1. zinc-blende Ge0.5Si0.5, Re_Ge, ordered structure, -1 charge state: PBEsol on-site force constant of Re (in any direction) 22.2 eV/Å²
2. AlN (aluminum nitride), Re_Al, q = +2, 2 unpaired spins: PBEsol on-site force constant of Re (softest direction) 20.9 eV/Å², on-site force constant of Re (intermediate direction) 37.2 eV/Å², on-site force constant of Re (stiffest direction) 37.2 eV/Å²